{"compound": "m-O₂Zr", "system": "V_O–V_O complex, lowest-energy configuration for each charge state", "method": "DFT-HSE06", "remark": "the supercell may bias an open shell's anisotropy; its two charges lie on unlike sites or axes; not checked against measurements", "defect level E(+1/0) − Ev, hydrostatic strain with ΔV/V₀ = -1.5% [eV]": 4.114, "defect level E(+1/0) − Ev, hydrostatic strain with ΔV/V₀ = +1.5% [eV]": 4.072, "defect level E(+1/0) − Ev, (001) biaxial strain of -2% [eV]": 4.252, "defect level E(+1/0) − Ev, (001) biaxial strain of +2% [eV]": 3.970, "thermodynamic transition level ε(+1/0) relative to the valence band maximum, uniaxial stress along [100] giving -1% strain [eV]": 4.130, "thermodynamic transition level ε(+1/0) relative to the valence band maximum, uniaxial stress along [100] giving +1% strain [eV]": 4.053}
{"compound": "atomic carbon on the Si-terminated (011) face of IrSi (axes b < a < c)", "system": "1.57 nm² of surface per periodic cell", "method": "optB88-vdW//rev-vdW-DF2", "remark": "not checked against measurements; the surface itself rearranges; lies above a mixture of thinner and denser layers in rev-vdW-DF2", "integral formation energy per adsorbate at 7.6 nm⁻², CH₄(g)/H₂(g) references [eV]": 2.90}